Computed values

With HSE06 hybrid DFT, we obtain for tetragonal W2RuAl5 (space group P4/mmm) a density of states within about 0.4 eV of the Fermi level of 0.412 states/eV per atom.
Calculations on the (100) surface plane of tetragonal CaZrP (space group P4/nmm) (d_slab = 6.2 Å) with HSE06 hybrid DFT yield a calculated band gap of 0.00 eV.
Calculations on B(C) in hexagonal W2Cr2CN3 (space group P-6m2) (1 out of 4) with optB86b-vdW (remark: doubtful: it includes the strain energy of another functional's geometry) yield a substitution energy of -0.21 eV.
Calculations on Sb(S) (next to 1 Hf and 2 Zr) in trigonal HfZr3S4Se4 (space group P3) (1 out of 12) with r2SCAN+D3(BJ) yield a lattice constant a of 7.471 Å, a lattice constant c of 6.008 Å, a mean distance from the doped site to its 3 nearest neighbours of 2.890 Å and a change in volume per atom of 0.672 %.
With PET-OMAD-S (machine-learned potential), we obtain for Pt(i)^0 in trigonal Sc6PtBi2 (space group P31m) (pure-element reservoirs, 27-atom supercell) (remark: doubtful) a formation energy of -0.34 eV.
Calculations on the (010) surface plane of orthorhombic CoNi2Te2 (space group Ibam) (d_slab = 15.5 Å) with r2SCAN+rVV10 (remark: doubtful: it includes the strain energy of another functional's geometry) yield a surface energy of 0.63 J/m².
Calculations on monoclinic Ga7AlN5P3 (space group Pm) with r2SCAN meta-GGA yield a lattice constant a of 5.636 Å, a lattice constant b of 3.417 Å and a lattice constant c of 11.89 Å.
With DFT (PBEsol), we obtain for the (100) surface plane of tetragonal silver tetrathioarsenate (space group I-42m) (d_slab = 5.6 Å) an electron affinity of 4.34 eV.